BaPd2SnSb in P2_1/m, No. 11 was studied in WC (remark: doubtful), where its N(E) within ~0.2 eV of E_F equals 0.483 states/eV per atom.

Within r2SCAN, V2RhC in R3m, No. 160 is found to have a mean atomic volume of 11.4 Å^3/atom.

Fr2MgF4 (100) in I4/mmm, No. 139 (4.2 Å thick) was studied in HISS (remark: doubtful: it includes the strain energy of another functional's geometry), where its E_surf equals 0.27 J/m².

The neutral Li interstitial (Li_i) in pyrite-type PdN2 in Pa-3, No. 205 (48 atoms per supercell) was studied in r2SCAN, where its maximum atomic displacement in the host lattice equals 0.238 angstrom.

The (010) surface of Sr2Zn3O5 in Immm (4.2 Å film) was studied in r2SCAN, where its E_surf equals 0.82 J/m².

Within HSE06, SrPtSb (11-20) in P-6m2, No. 187 (9.0 Å thick) is found to have a calculated band-gap energy of 0.00 eV.

PtPd4Cu4 (001) in I4/mmm, No. 139 (5.6 Å thick) was studied in r2SCAN+rVV10, where its N(E) within ~0.2 eV of E_F equals 0.765 states/eV per atom.

A film with its surfaces parallel to the (11-20) planes of TiAgIn (t ≈ 9 Å, outermost Ag atoms replaced with Hg) was studied in PBEsol, where its N(E) within ~0.2 eV of E_F equals 0.923 states/eV per atom.